DFT results

crystal	method	log10 k$_{f}$(200 °C) in s⁻¹	log10 k$_{f}$(300 °C) in s⁻¹	log10 k$_{f}$(400 °C) in s⁻¹	log10 k$_{b}$ (s⁻¹ per site, unit coverages) at 300 °C
bond scission of adsorbed CHCHCHCHC that gives CCHCHCHC* and H* on ruthenium (10-11)	harmonic transition-state theory on RPBE//rev-vdW-DF2	10.6	11.2	11.5	7.4